The point defect H_i in MgZn7Se8 (F-43m) (chemically ordered alloy, elemental reservoirs (Δμi = 0 for all species)) was studied in HSE (remark: a lower state may be missing; not checked against measurements), where its formation energy with Fermi level in mid gap equals 1.23 eV, its most stable charge with Fermi level in mid gap equals 1 e, its formation energy with Fermi level at valence band top (charge +1) equals -0.02 eV and its formation energy with Fermi level at valence band top (charge -1) equals 3.39 eV.
Within PW6B95-D3(BJ)//ωB97X-D3(BJ), gaseous Mo(OSi(NH2)3)(N(CH3)2)3 is found to have an energy of the singlet relative to the triplet of 6.4 kJ/mol.
Within PBE0-D3(BJ)/SMD//B3LYP-D4, the aqueous cleavage of the B-O bond of [BF3-OSiH3]⁻ (a cluster model of borosilicate glass) by water (helped by H3PO4) (reactants plus 3 explicit H2O, etchant conc. 1 M, direct non-adduct route) (remark: this method missed its lab check) is found to have a Gibbs energy of the reactant complex relative to the separated reactants (25 °C) of 8.9 kJ/mol, a Gibbs energy of the transition state relative to the separated reactants (B-O forms, B-O breaks and H transfer, 25 °C) of 130.5 kJ/mol and a Gibbs energy of the product complex relative to the separated reactants (25 °C) of 15.2 kJ/mol.
Within PBEsol ΔSCF on r²SCAN+rVV10 geometries, an O atom (bonded to C and Al; accepting an H bond from O; one of 3 alike) of intact adsorbed Al(OMe)3 on hydroxyl-terminated α-Al2O3(0001) at a bridging OH coverage of 15.3 nm⁻² (coverage = 0.73/nm2) (remark: not checked against measurements) is found to have a core-level O 1s binding-energy shift (relative to O bonded to C and Al in gaseous Al(OMe)3) of -1.57 eV.
F on O's site in amorphous Ga-Zn oxide (Ga:Zn = 1:5) (at an O site originally bonded to Ga at 1.82 Å, Zn at 1.94 Å, Zn at 2.07 Å, Zn at 2.11 Å) was studied in HSE (remark: a learned potential made the glass; not checked against measurements; one site in one model), where its Fermi level, counted upwards from the conduction band minimum, at which the ion takes two electrons and parts into a neutral O vacancy and a distant ion (charge +1) equals 0.31 eV.
The ligand transfer F* + AlCl(CH3)2 → Cl* + AlF(CH3)2, which hands Cl to the added Zr atom (originally bonded to 6 F; already with 2 Cl in place of as many F) on β-ZrF4(100) + 1 ZrF4 unit (cell area 1.54 nm²) was studied in HSE06-D3(BJ)//r²SCAN+rVV10 (remark: not checked against measurements), where its adsorption energy before reaction (negative if bound) equals -1.67 eV, its reaction energy (from the separated reactants to the separated products) equals 0.13 eV, its reaction energy (from the separated reactants to the adsorbed products, before desorption) equals -0.98 eV, its desorption energy of the gaseous product equals 1.10 eV and its reaction energy (from the separated reactants to the separated products, in the surface's lowest form found) equals -0.01 eV.
Within r²SCAN, an O atom (bonded to 2 Ga and 1 Zn; 2.63 Å from the defect) at an O vacancy (charge +2; the missing O was bonded to 2 Ga and 1 Zn; nearest metals Ga at 1.9 Å, Ga at 2.1 Å, Zn at 2.5 Å, Ga at 3.4 Å and Ga at 3.5 Å) in amorphous Ga-Zn-O with Ga:Zn = 2:1 (remark: such values missed their lab check; a learned potential made the glass) is found to have a quadrupole coupling C_Q of ¹⁷O of 5.01 MHz and a field-gradient asymmetry η of 0.86.
Within HSE06 ΔSCF on r²SCAN+rVV10 geometries, a Cl atom (bonded to Ta, and to 2 Hf of the surface) of intact adsorbed TaCl5 on clean m-HfO2(001) (coverage = 0.95/nm2) (remark: its lab check passed, but had no case like this; the surface is metastable, as it has a lower form; at best metastable, as a reacted form is lower) is found to have a core-level Cl 2p3/2 binding energy (from the vacuum level of the adsorbate-free surface, calibrated to one measured line) of 205.14 eV.
Within r²SCAN+rVV10, one N2 molecule in amorphous GeSe2 (at one cell's lowest site, centred 3.61 Å from the nearest atom of the undisturbed glass, closest contact N to Se 3.53 Å) (remark: not checked against measurements; a learned potential made the glass) is found to have a solution energy (from the free gas, negative if bound) of -0.23 eV and a zero-point correction to the solution energy of 0.02 eV.
The band of the umbrella of CH3 bonded to Al (4 modes per cell) at the reacting site after the step O-SiMe3* + Al2Me6 → O-Al2Me5* + SiMe4 (earlier: SiMe3(NMe2) binds at O-H and loses NMe2 as HNMe2) on α-cristobalite SiO2(101) surface with 4.9 single silanol groups per nm² (simulation cell of 1.6 nm²) was studied in r²SCAN+rVV10 (remark: such values missed their lab check in r2SCAN+rVV10; the product may have lower forms), where its harmonic wavenumber of the band's lowest mode equals 1187 cm-1, its harmonic wavenumber of the band's highest mode equals 1221 cm-1, its harmonic wavenumber (as seen by a field normal to the surface) equals 1217 cm-1 and its harmonic wavenumber (as seen by a field parallel to the surface) equals 1195 cm-1.
[Ce(C3H3O4)(OH)(H2O)6]²⁺ + C3H2O4²⁻ = [Ce(C3H2O4)2(H2O)4] + 3 H2O (aqueous) (ligand, in any protonation state: malonate) was studied in r²SCAN-D4/SMD//B3LYP-D4 with no outer waters (remark: the same calculation in ωB97M-V/SMD missed its lab check; the method's mean absolute error on like measurements is 10.1 log units), where its log10 of the binding constant at 25 °C equals 22.2.
a near-interface As dangling-bond trap with Al, Ga and In back bonds (one of each) for Al2O3 on As-terminated In0.5Ga0.5As(001) (1.0 Å into the In0.5Ga0.5As from interface 2, the lower As-terminated (001) face of In0.5Ga0.5As against Al2O3, total charge 0, reaction: As• + H2O → As-OH + H) was studied in r²SCAN (remark: one path at one site in one model; a route with other bond changes is lower; the released atom ends up bonded, not free; an end point may not be fully relaxed; the climb out of an intermediate well exceeds this barrier; more than one step, with one saddle converged; HSE06 and r2SCAN have different tops; not checked against measurements), where its reverse barrier equals 0.76 eV.
Within HSE06-D3(BJ)//r²SCAN+rVV10, the etch step (*N)2(*NH)SiCl + HCl(g) → (*N)(*NH)SiCl2 + *NH (HCl breaking the Si-N back bond (to *N)) on β-Si3N4(0001) with a mixed termination of 6.0 NH and 6.0 Cl per nm² (in-plane cell area of 1.50 nm²) (remark: r2SCAN+rVV10 missed its lab check on barriers; a higher saddle may lie on the way; the saddle covers only a later part of the step; the saddle may be that of another motion) is found to have an activation barrier (from the adsorbed state) of 2.72 eV and a transition-state energy (relative to the separated reactants) of 2.53 eV.
Within RPBE//rev-vdW-DF2, the reaction CH3OH* → CH2OH* + H* on Ru(0001) precovered with 1.3 cod per nm² (1.59 nm² cell, cod: 1,5-cyclooctadiene) is found to have an activation barrier from the adsorbed reactant of 0.95 eV and a reverse activation barrier from the separately adsorbed products of 0.88 eV.
Within LC-ωPBE-D3(BJ)/SMD//B3LYP-D4, the aqueous cleavage of the Si-Si bond of Si(OH)-Si at a corner of a ten-atom cage cut from silicon and capped with H, as on a (111) face (a cluster model of silicon) by HF with H3O⁺ (reactants plus 3 explicit H2O, preformed etchant complex conc. 1 M, associative mechanism) (remark: this method missed its lab check; a lower path may exist) is found to have a Gibbs energy barrier at 25 °C (largest rise from the reactants or any minimum reached first) of 131.6 kJ/mol and a log10 of the Eyring rate per bond in s⁻¹ (25 °C, 1 mol/L of preassociated etchant) of -10.3.
Within transition-state theory with Eckart tunneling on ωB97M-V//ωB97X-D3(BJ), the gas-phase addition WOF4 + H2S → W(OH)(SH)F4 (remark: not checked against measurements; may be far slower at low pressure) is found to have a log10 of the reaction probability per collision (100 °C, high-pressure limit) of -19.1, a log10 of the reaction probability per collision (200 °C, high-pressure limit) of -16.0, a log10 of the reaction probability per collision (300 °C, high-pressure limit) of -13.9 and a log10 of the reaction probability per collision (400 °C, high-pressure limit) of -12.4.